| Compound | System | Theory | Remark | Result |
|---|---|---|---|---|
| rutile-type TiO2 with 2 substitutional La on the Ti sublattice and 2 interstitial Li per 8-formula-unit cell | most stable configuration found, cell and ions fully relaxed, P1 symmetry, ideal rutile axes (a ≤ b) | r2SCAN+rVV10 | not checked against measurements; the rutile cell is partly reconstructed; another form of the cell is lower in this method; undoped rutile TiO2 comes out much too soft; includes local shifts around the defects | average Ti polar off-centering along a 0.031 Å; avg. Ti polar shift ∥ b 0.029 Å; mean polar displacement Δ_Ti along c 0.237 Å; ionic polarization P_ion (nominal charges) 26.2 μC/cm2 |
| a (001) superlattice of perovskite SrTiO3 and CaTiO3 | 3 and 1 cation planes in turn, stress-free, space group Pmc21, pseudocubic axes a ≤ b | DFT-PBEsol | not checked against measurements; omits the quantum motion that keeps real SrTiO3 non-polar | average Ti polar off-centering along a 0.037 Å; avg. Ti polar shift ∥ b 0.037 Å; mean polar displacement Δ_Ti along c 0.000 Å |